Calculated properties

compound & symmetry & system & method & average volume per atom [A^3/atom] \\
\hline
WPt3 & R-3m & - & HISS & 15.1 \\
Ta2TiSi3C6 & P3m1 & (11-20) in-plane biaxial strain of +1% & HSEsol & 12.0 \\